SrCa$_{2}$Zn$_{2}$ (Cmmm) / HSE06 / calculated E$_{gap}$: 0.00 eV
MgV$_{4}$GaC$_{2}$ (P$\bar{6}$m2) / LDA / formation energy: -0.44 eV per atom